First-principles data

1. GaAs (gallium arsenide), Mg(Ga)–V(As), charge -2, atom: Mg with 3 As at 2.61 to 2.72 Å and 2 Ga at 2.89 to 3.30 Å, part of the defect: r2SCAN ΔSCF (remark: such values missed their lab check, which had only other elements; one k-point can split like atoms by about 0.3 eV; the frozen core may make Mg's shifts 10 to 20% too large) Mg 2p core-level binding energy shift relative to substitutional Mg on the Ga site in charge state -1 0.54 eV, initial-state contribution to the Mg 2p core-level shift relative to substitutional Mg on the Ga site in charge state -1 0.72 eV, core-hole screening contribution to the Mg 2p binding-energy shift with respect to substitutional Mg_Ga with charge -1 -0.18 eV